Formula	System	Functional	Remark	Kinetic isotope effect on the forward rate, hydrogen over deuterium (at 125 °C)	Kinetic isotope effect on the forward rate, hydrogen over deuterium (at 400 °C)
O vacancy in the vicinity of the a-SiO$_2$/a-Hf$_{0.5}$Zr$_{0.5}$O$_2$ interface	1.2 Å into the amorphous Hf0.5Zr0.5O2 from interface 1, total charge 0, reaction: the O vacancy + H2 → 2 H on its cations	r²SCAN + harmonic transition-state theory	one path at one site in one model; the H2 is bound to the site; the start differs between HSE06 and r2SCAN; only H's modes are counted; no tunnelling; not checked against measurements	2.1	1.9